Computed values

TiVSi2(100) slab (space group Immm), t_film = 3.4 Å
functional: GGA-PBE
remark: doubtful: it includes the strain energy of another functional's geometry
E_surf: 1.80 J m⁻²

In3Ga2AlP6 (space group P3m1), mercury atom occupying a gallium lattice site (site 1 of 2), sublattice concentration 1/6
functional: GGA-PBE
remark: doubtful
total magnetic moment per cell: 0.333 Bohr magnetons
largest local spin magnetic moment μ_spin: 0.035 Bohr magnetons

ordered Cd0.8Zn0.2Se (space group I-4m2)
functional: SevenNet-0 (machine-learned potential)
B0: 47 GPa

YLuTa2O8 (space group P2), neutral lithium in an interstitial position, supercell size: 24 atoms, reference: pure elements
functional: GGA-PBE
formation energy E_f: 0.82 eV

PdCoOSe(11-20) slab (space group R3m), t_film = 7.9 Å
functional: GGA-PBE
nearest-neighbor distance averaged over all atoms: 2.029 Å
slab thickness d between the centres of the outermost atoms: 6.847 Å
separation of the closest pair of atoms: 1.823 Å

La2NiS4(100) slab (space group I4/mmm), t_film = 11.7 Å
functional: GGA-PBE
nearest-neighbor distance averaged over all atoms: 2.542 Å
slab thickness d between the centres of the outermost atoms: 10.00 Å
separation of the closest pair of atoms: 2.145 Å

AlInGa4As6(010) slab (space group Cm), t_film = 18.2 Å
functional: HSE06@PBE
calculated smallest direct gap: 1.600 eV

tetragonal CrB(110) slab (space group I4_1/amd), t_film = 5.1 Å
functional: GGA-PBEsol
vacuum work function: 5.12 eV
observed: CrB (Cmcm): work function = 3.03 eV (298 K)

B2 CoFe(110) slab (space group Pm-3m), t_film = 6.0 Å
functional: GGA-PBE
vacuum work function: 4.85 eV

Sr2ZnTeO6 (space group Fm-3m)
functional: GGA-PBE
G_VRH: 60.00 GPa
VRH Young's modulus: 153.2 GPa
elastic tensor component C11: 175.6 GPa
elastic tensor component C12: 83.84 GPa
elastic tensor component C44: 71.82 GPa
Hill-averaged Poisson ratio: 0.277

Sb2Te3 (space group R-3m), sheet, 1 layer
functional: r2SCAN+D3(BJ)
E_vac − E_CBM: 4.05 eV

FePdNi(010) slab (space group Imm2), t_film = 8.8 Å
functional: GGA-PBEsol
magnetic moment: 1.31 μ_B/atom